a-Al2O3 (7.2 OH/nm²), N atom (in C10H31N5Ta; bonded to H, 2 C and Ta; donating an H bond to O) of reacted Ta(NMe2)5 (turned into C10H31N5Ta (with H from the slab, on O)), θ = 0.45 nm⁻²; HSE06 ΔSCF on r2SCAN+rVV10 geometries (remark: not checked against measurements; one small patch, and a learned potential made the glass; the surface is metastable, as it has a lower form; other products may be lower); core-level N 1s binding-energy shift (relative to N bonded to 2 C and Ta in gaseous Ta(NMe2)5, a mean over 5 such atoms) 1.67 eV
gas-phase ion-pair formation e⁻ + LaCl2(OtBu) → LaCl(OtBu)⁺ + Cl⁻ + e⁻; CCSD(T)//ωB97X-D3(BJ) (remark: not checked against measurements); thermochemical threshold energy at 0 K 6.94 eV
TiSi2 (titanium disilicide) (Fddd, No. 70), Y on the Ti site, chemical-potential range limited by precipitation of the pure elements or by vacancies forming spontaneously, without other compounds as competing phases; optB86b-vdW on r2SCAN geometries (remark: not checked against measurements); solution energy (Ti-rich, Y from bulk Y) 1.95 eV; solution energy (Si-rich, Y from bulk Y) 0.30 eV
reaction Ir(EtCp)(cod)* → Ir(cod)* + (EtCp)* on Ir(211) precovered with 7.7 CO per nm², 1.82 nm² cell, cod: 1,5-cyclooctadiene; harmonic transition-state theory on r2SCAN+rVV10//rev-vdW-DF2 (remark: the same calculation in rev-vdW-DF2 missed its lab check on clean surfaces' barriers; any barrier to entering the layer is left out; DFT didn't follow the whole path; may be too fast, as any rise to the separated fragments isn't counted); log10 of the reaction probability per collision from the gas (300 °C, if the layer doesn't block it) 0.0
rearranged OH-bearing amorphous InGaZnO4 surface at an adsorbed HCl coverage of 5.2 nm⁻², removal of one surface atom as ZnCl2(g), surface area of 1.16 nm² per cell; r2SCAN+rVV10 (remark: not checked against measurements; a rebuilt layer, which a real surface needn't reach; an upper bound; one patch of a glass that a learned potential made); removal energy (at the easiest site found, with any ligands taken from the surface) 2.89 eV
oxygen vacancy in 4:1:1 amorphous In-Ga-Zn oxide (In:Ga:Zn cation ratio), S3 (174-atom structural model); HSE06 (remark: a learned potential made the glass; not checked against measurements; the RPA puts such levels lower in energy); transition level below conduction band (+2/0, between each charge's most stable site) -0.36 eV
gallium aluminum phosphide GaAl3P4 (P-43m, No. 215), Hf on the Ga site, atomically ordered alloy; DD-RSH-CAM (remark: this method missed its lab check on levels); zero phonon line (hole capture at charge 0) 2.05 eV; relaxation energy (hole capture at charge 0) 0.12 eV; emission peak if radiative (hole capture at charge 0) 1.94 eV; emission width at 300 K (hole capture at charge 0) 0.18 eV
Ru substituting for Cu at the (211) twin boundary in θ-CuAl2, one solute per 0.74 nm² of boundary area; r2SCAN (remark: not checked against measurements); segregation energy from a substitutional site in bulk CuAl2 (negative if bound) (most stable site) -0.36 eV
a shorted capacitor of monoclinic (P21/c) HfO2 (001) between Rh(110) electrodes, 8 cation planes thick, clamped to the polar phase's lattice, twofold axis a along the polar phase's long axis, fcc Rh strained to fit the film, abrupt single-domain model, planes counted from an interface, mean of both sides; r2SCAN+rVV10 (remark: not checked against measurements); mean cation Bader charge in cation plane 1 2.50 e; mean cation Bader charge in cation plane 2 2.64 e; mean cation Bader charge in cation plane 3 2.64 e; mean cation Bader charge in cation plane 4 2.64 e
CH2C(C)NH2 adsorbed on Co/Si-terminated CoSi2(110); rev-vdW-DF2 (remark: this method missed its lab check); formation energy (against CH4(g), NH3(g) and H2(g)) 3.42 eV
BAs (boron arsenide) (F-43m, No. 216), relaxed shear on the (111) plane in the [11-2] direction at a fixed hydrostatic pressure of −2 GPa, stress and strain measured from equilibrium at that pressure; r2SCAN; distance between the B-As neighbours that the load stretches most (at 0% shear strain) 2.083 Å; distance between the B-As neighbours that the load stretches most (at 1.4% shear strain) 2.083 Å; distance between the B-As neighbours that the load stretches most (at 3.5% shear strain) 2.084 Å; distance between the B-As neighbours that the load stretches most (at 7% shear strain) 2.089 Å; distance between the B-As neighbours that the load stretches most (at 10.5% shear strain) 2.097 Å; distance between the B-As neighbours that the load stretches most (at 14% shear strain) 2.106 Å
fluorinated monoclinic HfO2(-111) surface with 18.3 F atoms per nm², one impact of a neutral 50 eV Ar atom, normal incidence, aim point 0.1 Å from the highest-lying Hf, line–atom distances 0.54 Å (F, 1.8 Å above top) and 0.10 Å (Hf, at top), 0 K slab, depth = distance below the highest host atom, negative when above; r2SCAN molecular dynamics (remark: the total energy wasn't well conserved; one trajectory, not a mean); kinetic energy of the slab (at 27.5 fs) 22.12 eV; kinetic energy of the slab (at 38.2 fs) 29.22 eV; kinetic energy of the slab (at 70.2 fs) 21.25 eV; kinetic energy of the slab (at 100.7 fs) 18.89 eV; kinetic energy of the slab (at 121.2 fs) 11.66 eV; kinetic energy of the slab (at 152 fs) 11.76 eV